Within HSE06 hybrid DFT, YAlO$_2$S (space group P4mm) ((001) plane strained biaxially by -1.2%) is found to have a calculated smallest direct gap of 4.682 eV, a 50th-percentile optical transition energy of 9.557 eV, a strain energy E$_s$ of 4.579 meV/atom and a direction-averaged in-plane stress σ$_{ip}$ (positive for tension) of -4.091 GPa.
PbMg$_2$Se$_2$Te (space group Immm) was studied in PET-OMAD-S (machine-learned potential) (remark: without LO-TO splitting), where its highest-frequency Γ mode without LO–TO splitting equals 242 cm⁻¹.
Sc2TaCo2 (space group Cmmm) was studied in GGA-PBEsol (remark: without LO-TO splitting), where its highest-frequency Γ mode without LO–TO splitting equals 214 cm⁻¹.
Co$_2$Ni$_2$CuAl$_5$ (space group P2/m) was studied in EAM (force field), where its VRH shear modulus G equals 22.08 GPa, its VRH-averaged elastic modulus E equals 61.66 GPa, its Poisson's ratio ν$_H$ in the Hill approximation equals 0.396, its longitudinal wave velocity of the polycrystalline aggregate equals 4.862 km/s, its transverse elastic wave velocity in the polycrystal equals 2.018 km/s and its elastic Debye temperature θ$_D$ equals 287.0 K.
Within MACE-MPA-0 (machine-learned potential), Ru$_2$VCr$_2$N$_5$ (space group R3m) (remark: without LO-TO splitting) is found to have a highest-frequency Γ mode without LO–TO splitting of 470 cm⁻¹.
Within rVV10, C5H5ClIAs (space group P21/m) (external pressure of 3 GPa) (remark: doubtful: the cell isn't fully relaxed) is found to have a mean atomic volume of 13.4 A^3/atom.
Within GGA-PBEsol, Y$_4$Au$_3$Zn (space group P4/mmm) is found to have a DOS within ~0.2 eV of E$_F$ of 0.656 states/eV per atom, a VRH shear modulus G of 35.06 GPa, a VRH-averaged elastic modulus E of 92.71 GPa, an elastic tensor component C$_{11}$ of 123.7 GPa, an elastic tensor component C$_{12}$ of 70.98 GPa and an elastic tensor component C$_{13}$ of 66.40 GPa.
Ta3Re4Si (space group Pmmm) was studied in PET-OMat-S (machine-learned potential), where its VRH shear modulus G equals 118.7 GPa, its VRH-averaged elastic modulus E equals 310.4 GPa, its Poisson's ratio ν$_H$ in the Hill approximation equals 0.307, its longitudinal wave velocity of the polycrystalline aggregate equals 4.962 km/s, its transverse elastic wave velocity in the polycrystal equals 2.618 km/s and its elastic Debye temperature θ$_D$ equals 347.6 K.
When Zn2GeO4 (R-3) is measured, the band gap is 4.6 eV (willemite). Zn2GeO4 (space group R-3) was studied in HSE06 hybrid DFT, where its calculated band gap E$_g$ equals 4.05 eV.
Within MACE-MPA-0 (machine-learned potential), In3BiTe2 (space group I4/mmm) is found to have a bulk modulus B$_0$ of 38 GPa.
Within GGA-PBEsol, CaIrSn$_2$ (space group Cmcm) is found to have a DOS within ~0.2 eV of E$_F$ of 0.369 states/eV per atom.
C$_2$HCl$_5$ (space group Pnma) was studied in HSE06+D3, where its mean atomic volume equals 22.9 A^3/atom.
Within HSE06+D3(BJ), C$_4$H$_6$N$_4$O$_4$ (space group R-3) is found to have a calculated band gap E$_g$ of 4.56 eV.
Ba$_2$Zn$_7$Tl (space group P-4m2) was studied in r2SCAN meta-GGA, where its heat of formation equals -0.20 eV/atom.
Bi$_2$InO$_4$F (space group C2/m) ((001) plane strained biaxially by -0.8%) was studied in r2SCAN meta-GGA, where its energy at which optical absorption first reaches 10 per micrometre equals 3.824 eV, its optical reflectivity at a wavelength of 589 nm equals 17.67 %, its index of refraction at 589 nm equals 2.450, its extinction coefficient k at 589 nm equals 0.000, its index of refraction at 193 nm equals 2.465 and its extinction coefficient k at 193 nm equals 1.379.
Within r2SCAN meta-GGA, Cd2SnSiAs4 (space group Aem2) is found to have a mean atomic volume of 26.2 A^3/atom.